Simulation summary

* CaMn2As2 [P-3m1]: r2SCAN average vibrational frequency of the calcium atoms 166 1/cm, average vibrational frequency of the manganese atoms 167 1/cm, average vibrational frequency of the arsenic atoms 158 1/cm
* CoP3 [Im-3]: r2SCAN average vibrational frequency of the cobalt atoms 298 1/cm, average vibrational frequency of the phosphorus atoms 348 1/cm
* YCr(BO₃)₂ [No. 148]: r2SCAN+U average vibrational frequency of the yttrium atoms 168 1/cm, average vibrational frequency of the chromium atoms 321 1/cm, average vibrational frequency of the boron atoms 899 1/cm, average vibrational frequency of the oxygen atoms 518 1/cm
* MgNiGeO₄ [No. 74]: r2SCAN+U average vibrational frequency of the magnesium atoms 353 1/cm, average vibrational frequency of the nickel atoms 237 1/cm, average vibrational frequency of the germanium atoms 298 1/cm, average vibrational frequency of the oxygen atoms 488 1/cm
* In₂VO₅ [No. 33]: r2SCAN+U average vibrational frequency of the indium atoms 161 1/cm, average vibrational frequency of the vanadium atoms 326 1/cm, average vibrational frequency of the oxygen atoms 427 1/cm
* AgRhGeS4 [Imma]: r2SCAN average vibrational frequency of the silver atoms 93 1/cm, average vibrational frequency of the rhodium atoms 203 1/cm, average vibrational frequency of the germanium atoms 173 1/cm, average vibrational frequency of the sulfur atoms 288 1/cm
* Ce2MnN3 [Immm]: r2SCAN average vibrational frequency of the cerium atoms 148 1/cm, average vibrational frequency of the manganese atoms 267 1/cm, average vibrational frequency of the nitrogen atoms 405 1/cm
* BaYAgTe3 [Cmcm]: r2SCAN+rVV10 average vibrational frequency of the silver atoms 84 1/cm, average vibrational frequency of the barium atoms 75 1/cm, average vibrational frequency of the yttrium atoms 122 1/cm, average vibrational frequency of the tellurium atoms 99 1/cm